DFT results

La8GeSe7 (I4/mmm), P substituting for Se (site 2 of 2), 1 in 14 | GGA-PBEsol | ΔE_sub: 0.65 eV
chalcopyrite copper gallium diselenide, point defect Ta_Ga, 1/10 substitution | HSE (remark: doubtful: it includes the strain energy of another functional's geometry) | ΔE_sub: 1.76 eV
Al3Hf3Rh2 (P-62m), point defect In_Al, 1/9 substitution | HSE (remark: doubtful: it includes the strain energy of another functional's geometry) | ΔE_sub: 0.20 eV
SrSc2O4 (Cmcm), Lu substituting for Sc, 1 in 12 | PET-OMat-S+D3(BJ) (machine-learned potential) | ΔE_sub: -0.26 eV
AuNiPdSn2 (P3m1), point defect Sb_Sn (next to 3 Ni and 3 Pd), 1/12 substitution | r²SCAN | ΔE_sub: 0.34 eV
InN2Sc (R3m), point defect C_N (site 2 of 8), 1/24 substitution | HSE (remark: doubtful: it includes the strain energy of another functional's geometry) | ΔE_sub: 4.35 eV
Hf2Rh4ScZn (R-3m), point defect Hg_Zn, 1/4 substitution | GGA-PBEsol | ΔE_sub: 0.67 eV
scheelite-type hafnium germanate, point defect As_O, 1/16 substitution | GGA-PBEsol | ΔE_sub: 7.69 eV